First-principles data

| formula | symmetry | case | theory | remark | result | expt. |
|---|---|---|---|---|---|---|
| monoclinic InCu$_{3}$O$_{2}$ | P2, No. 3 | N$_{O}$ (4-fold site), x_N = 12.5% | PBE | - | average distance from the dopant site to its 4 nearest neighbors 1.838 Å; relative change in volume per atom -6.426 % | - |
| ε-Fe | - | (0001) slab, 3.8 Å thick | PBEsol | doubtful | vacuum work function 5.16 eV | Fe (β, bcc, Im-3m): work function = 4.48 eV (below about 910 C transition, thermionic) |
| trigonal Nb$_{2}$Se$_{3}$Te | P3m1, No. 156 | neutral V$_{Se}$ (site 1 of 3), biaxially strained by +1% in the (0001) plane, cell of 24 atoms | optB88-vdW | doubtful | electronic density of states near the Fermi level (within about 0.4 eV) 0.578 states/eV per atom | - |
| trigonal Ga$_{6}$P$_{2}$As$_{3}$Sb | P3m1, No. 156 | neutral As$_{P}$ (site 1 of 2), periodic cell with 36 atoms | PBEsol0 | doubtful | calculated width of the largest electronic gap close to E$_{F}$ 0.821 eV; calculated HOMO-LUMO energy gap ΔE$_{HL}$ 0.821 eV | - |
| orthorhombic SnSi$_{2}$CGe$_{2}$ | Imm2, No. 44 | (100) slab, 5.8 Å thick | PBE | - | surface energy 1.02 J/m^2 | - |
| HfS$_{2}$ | - | 2D slab | HSE03 | - | ionization energy 6.88 eV | - |
| orthorhombic ZrTiO$_{4}$ | Pmma, No. 51 | (100) slab, 9.7 Å thick | r2SCAN0 | - | ionization energy 8.06 eV | - |
| CdZnO2 | Pmc21 | (010) surface, 18.0 Å film | PBEsol | - | surface energy 0.86 J/m^2 | - |
| tetragonal LuRu$_{2}$Si$_{2}$ | I4/mmm, No. 139 | Ge$_{Si}$, 1 of 10 replaced | optB88-vdW | doubtful: it includes the strain energy of another functional's geometry | energy of substitution 0.65 eV | - |
| MgI2O6 | P3 | sheet, 1 layer | PBE+D3(BJ) | doubtful | EA 5.84 eV | - |
| cubic Ag$_{8}$SO$_{3}$ | F$\bar{4}$3m, No. 216 | - | PBEsol | - | reciprocal of the direction-averaged inverse hole effective mass 0.443 m₀; largest normal-mode wavenumber at the simulation cell's Brillouin-zone center 584.7 cm-1 | - |
| trigonal ZrHf$_{3}$Al$_{2}$N$_{2}$ | P3m1, No. 156 | - | MS2 | - | electronic density of states near the Fermi level (within about 0.4 eV) 0.328 states/eV per atom | - |
| orthorhombic RuGeS | Pmn2$_{1}$, No. 31 | (100) slab, 4.5 Å thick | r2SCAN | doubtful: it includes the strain energy of another functional's geometry | surface energy 1.52 J/m^2 | - |
| monoclinic YCl$_{3}$ | C2/m, No. 12 | - | HSE06@PBE | - | calculated E$_{gap}$ 6.10 eV | - |
| orthorhombic BiSI | Pnma, No. 62 | (010) slab, 8.3 Å thick | PW91 | doubtful: it includes the strain energy of another functional's geometry | surface energy 0.20 J/m^2 | - |
| monoclinic BeZn$_{3}$O$_{4}$ | Cm, No. 8 | Cu$_{Zn}$ (site 2 of 3), x_Cu = 16.7% | PBE | - | lattice parameter along the a axis 11.68 Å; b 3.093 Å; c-axis length 5.430 Å; average distance from the dopant site to its 4 nearest neighbors 1.987 Å; relative change in volume per atom -0.813 % | - |